First-principles data

step H$_2$O* → OH* + H* on DMBD-precovered Ru(10-15) (1.2 DMBD/nm²), 1.69 nm² cell, dmbd: 2,3-dimethylbutadiene
functional: RPBE//rev-vdW-DF2
remark: any barrier to entering the layer is left out
E$_{TS}$ relative to the gas-phase reactant: 0.29 eV

dissociation of adsorbed NH$_3$ into adsorbed NH$_2$ and H on NH-precovered Mo(321) (14.4 NH per nm²), 1.11 nm² cell
functional: r2SCAN+rVV10//rev-vdW-DF2
remark: the same calculation in rev-vdW-DF2 missed its lab check on clean surfaces' barriers; the search may have missed a lower arrangement of the layer; any barrier to entering the layer is left out
E$_{TS}$ relative to the gas-phase reactant: -0.38 eV

the reaction Rh(CH2CHCH2)3* → Rh(CH2CHCH2)2* + CH2CHCH2* on Rh(100)
functional: RPBE//rev-vdW-DF2
remark: the path may not begin at the reactant's pose; it probably has a faster way to split; the saddle is mainly another motion than the bond's breaking
E$_{TS}$ relative to the gas-phase reactant: -1.38 eV

SiHF$_3$* → SiHF$_2$* + F* on Ir(100)
functional: rev-vdW-DF2
remark: this method missed its lab check; the path may rise further; it probably has a faster way to split; only an estimate, as no saddle converged; a reactant or product has no intact minimum; further bonds break past the saddle
E$_{TS}$ relative to the gas-phase reactant: 0.09 eV